DFT results

With hybrid DFT (HSE06), we obtain for F on O's site next to Y on Hf's site in monoclinic HfO2 (space group P21/c) (charge +1, spin 1/2, on the O site with 3 Hf at a mean 2.08 Å, about C1 symmetry, nucleus: O with 3 Hf at 2.04 to 2.16 Å, 2.83 Å from the atom with the most spin) (remark: the sign means little, as η is near 1) a ¹⁷O quadrupole coupling constant of -1.08 MHz and an EFG asymmetry parameter η of 0.93.